DFT results

Task: estimate the r2SCAN+rVV10 result for Ca3AsBr3 in Pm-3m (at T = 300 K).
Answer: force from third-order IFCs as % of that from second-order IFCs at classical thermal displacements 19, 4ph percentage of the scattering rate of heat-carrying modes 31 and percentage contribution of tunneling to thermal conductivity 10

Q: What does r2SCAN with spin–orbit coupling give for p-type conduction in tetragonal TlInSe$_2$ (remark: The undoped crystal's own electrons and holes change the coefficient by 10 μV/K or more up to 10¹⁸ per cm³ at 900 K, and the second set's often at heavier doping and lower temperature too. Those values hang on the gap, and on giving electrons and holes the same relaxation time. r2SCAN usually makes a gap too narrow. HSE06 gives these bands a gap of 0.89 eV)?
A: The absolute Seebeck coefficient S(T = 900 K) at doping level N = 1e+18 cm⁻³ is 340 μV/K, the absolute Seebeck coefficient S(T = 900 K) at doping level N = 1e+19 cm⁻³ is 362 μV/K, the absolute Seebeck coefficient S(T = 900 K) at doping level N = 1e+20 cm⁻³ is 178 μV/K and the absolute Seebeck coefficient S(T = 900 K) at doping level N = 1e+21 cm⁻³ is 52 μV/K.

Q: What does r2SCAN and r2SCAN+rVV10 give for BaCaZnAs2 in Cmc21?
A: The refractive index for polarisation parallel to the a-axis is 3.120, the n$_b$ is 3.107 and the refractive index n$_c$ (E ∥ c) is 3.078.

Q: What does r²SCAN give for ordered ZnSe$_{0.5}$S$_{0.5}$ in P$\bar{4}$m2, #115 (remark: signs depend on the cell's orientation)?
A: The piezoelectric modulus d$_{15}$ is 1.3 pC/N and the piezoelectric modulus d$_{31}$ is 0.6 pC/N.